dicobalt arsenide (Co₂As) (space group P4/nmm, #129) was studied in LDA, where its near-Fermi-level density of states (DOS, window half-width ≈ 0.2 eV) equals 1.360 states/eV per atom, its spin polarization around the Fermi energy equals -45.95 % and its maximum local spin moment equals 0.438 μB.